crystal	space group	functional	elastic tensor component C44 [GPa]	VRH Poisson's ratio	empirically estimated Vickers hardness [GPa]	polycrystalline longitudinal sound velocity [km s⁻¹]	isotropic aggregate VS [km s⁻¹]	θD from the mean sound velocity [K]
Al4P2AsSb	R3m	PET-MAD-S 1.6 (machine-learned potential)	34.82	0.263	5.746	6.008	3.405	395.4